Simulation summary

| formula | theory | remark | log10 of the desorption rate constant in s⁻¹ at 200 °C | log10 of the desorption rate constant in s⁻¹ at 300 °C | log10 of the desorption rate constant in s⁻¹ at 400 °C |
|---|---|---|---|---|---|
| Al(N(CH3)2)2Cl adsorbed on Al-terminated D0₂₃-ZrAl3(110) | detailed balance with unit sticking on RPBE//rev-vdW-DF2 | the same calculation in rev-vdW-DF2 missed its lab check on binding energies | 4.7 | 7.3 | 9.1 |